* SiC (F-43m), Ta on Si's site at the Si core of the 90° Shockley partial, Burgers vector 1/6⟨112⟩, line along ⟨110⟩, glide plane (111), core structure: glide set, with the double-period reconstruction, one defect per 12.3 Å of line: r2SCAN nearest-neighbor distance of Ta in bulk, q = +1 2.02 Å, Löwdin atomic charge on Ta in the bulk (q = +1) 1.25 e